First-principles data

Compound  Space group  Case  Method  Remark  Result  observed
cubic Sc4Pd3PtSb4  P-43m, No. 215  -  MACE-MPA-0 (machine-learned potential)  -  speed of sound (shear waves, polycrystal) 2.281 km s⁻¹; elastic Debye temperature θ_D 273.5 K  -
orthorhombic Ni2SiGe  Pmc2_1, No. 26  (0 1 0) surface, 17.3 Å film  PBE  -  avg. NN distance r_NN 2.309 Å; film thickness t from the outermost nuclear positions 15.83 Å; closest atom–atom distance 2.229 Å  -
L10 MnGa  P4/mmm, No. 123  (1 1 0) surface, 7.6 Å film  PBEsol  -  surface energy γ 1.7 J/m^2  -
rhombohedral SnGe3  R3m, No. 160  (11-20) surface, 6.3 Å film, hydrogen-capped  PBEsol  -  VBM depth below vacuum 4.6 eV  -
Li2TaNbO6  R-3  (11-20) surface, 7.8 Å film  PBE  -  VBM depth below vacuum 6.9 eV  -
tetragonal In2NSb  P-4m2, No. 115  -  PBEsol  -  DOS within ~0.4 eV of E_F 0.443 states/eV per atom  -
NaMgBO3  C2/c  Li substituting for Na, 1 in 6  PBEsol  -  substitutional energy 0.0 eV  -
ZrTiO4  P2/c  (001) surface, 10.2 Å film  PBEsol  -  surface energy γ 1.1 J/m^2  -
trigonal AuGaTe2  P3m1, No. 156  neutral gallium interstitial, 36-atom cell  PBE  -  DOS within ~0.4 eV of E_F 0.304 states/eV per atom  -
trigonal Cd2PbHg3S3Se3  P31m, No. 157  -  PBEsol  doubtful: it includes the strain energy of another functional's geometry  heat of formation -0.3 eV atom⁻¹  -
CsCl-type RuTi  -  -  PBE+SOC  -  DOS within ~0.2 eV of E_F 0.254 states/eV per atom; mean magnitude of the group velocity on the Fermi surface 7.031 10⁵ m/s  -
hexagonal TiSiC2  P6_3mc, No. 186  (10-10) surface, 8.4 Å film  PBE  -  VBM depth below vacuum 5.0 eV  -
thortveitite-type Y2Si2O7  -  (1 1 0) surface, 16.1 Å film  r²SCAN+rVV10  -  VBM depth below vacuum 6.6 eV  -
monoclinic Ca4SnPbO8  P2/m, No. 10  -  r²SCAN+rVV10  -  heat of formation -2.6 eV atom⁻¹  -
hexagonal K3P  P6_3/mmc, No. 194  neutral potassium vacancy defect (11-fold site), 24-atom cell  LDA  -  average nearest-neighbor outward relaxation at the defect site -0.128 Å; largest host-atom relaxation distance 0.431 Å  -
tetragonal Li3PS2Se2  P-42_1m, No. 113  (1 0 0) surface, 9.2 Å film  LDA  -  calculated smallest direct gap 2.051 eV  -
GeSi2C2Sn  P3m1  neutral Ge vacancy, 24-atom cell, from the pure elements  PET-OMAD-S (machine-learned potential)  -  defect formation enthalpy ΔH_f 0.6 eV  -
TaNbAs2  Imm2  -  r2SCAN  -  cell parameter a 3.441 Å; unit cell dimension b 3.458 Å; unit cell dimension c 11.75 Å  -
orthorhombic FeNiB2  Pmn2_1, No. 31  -  PBE  -  cell parameter a 3.075 Å; unit cell dimension b 5.195 Å; unit cell dimension c 3.960 Å  -
PdAu  R-3m  neutral H interstitial, 32-atom cell, Au-rich  optB88-vdW  doubtful: it includes the strain energy of another functional's geometry  defect formation enthalpy ΔH_f -0.1 eV  -
monoclinic Sc3InN4  C2/m, No. 12  -  PBEsol  -  heat of formation -1.7 eV atom⁻¹  -
LaZnSbO  P4/nmm  (100) surface, 8.5 Å film  PBE  -  surface energy γ 0.6 J/m^2  -
tetragonal LaCuOSe  P4/nmm, No. 129  (1 0 0) surface, 4.1 Å film  PBE+D3  -  VBM depth below vacuum 4.1 eV  -
trigonal HgZnSeTe  P3m1, No. 156  (11-20) surface, 8.6 Å film  PBEsol  -  avg. NN distance r_NN 2.502 Å; film thickness t from the outermost nuclear positions 6.849 Å; closest atom–atom distance 2.368 Å  -
monoclinic ZrMoSe2Te2  Pm, No. 6  -  LDA  doubtful: it includes the strain energy of another functional's geometry  heat of formation -0.7 eV atom⁻¹  -
triclinic GaSiGe2  P1, No. 1  neutral germanium interstitial, 32-atom cell  PBE+D3(BJ)  -  DOS within ~0.4 eV of E_F 0.361 states/eV per atom  -
beta-Si3N4  P63/m  (0001) surface, 5.9 Å film  r2SCAN  -  electron affinity (EA) 3.7 eV  Si3N4 (amorphous): electron affinity 2 eV
orthorhombic MgZn2Se3  Imm2, No. 44  -  HSE06@PBE  -  calculated band gap 2.7 eV  -
beta-Ti3Au  Pm-3n  Cu substituting for Au, 1 in 8  WC  doubtful: it includes the strain energy of another functional's geometry  substitutional energy 1.4 eV  -
Ge4H  -  atomically thin sheet  HSEsol  -  calculated smallest direct gap 0.549 eV  -
h-MgO  P6_3/mmc, No. 194  (10-10) surface, 12.1 Å film  HSE06@PBE  -  calculated band gap 4.7 eV  bulk MgO (Fm-3m): band gap 7.8 eV (direct)
NbW2Mo3  Amm2  -  MACE-MPA-0 (machine-learned potential)  -  G_Hill 120.9 GPa; polycrystalline Young's modulus (Hill) 322.4 GPa; Hill-averaged Poisson ratio 0.333; isotropic aggregate V_P 6.143 km s⁻¹; speed of sound (shear waves, polycrystal) 3.073 km s⁻¹; elastic Debye temperature θ_D 405.8 K  -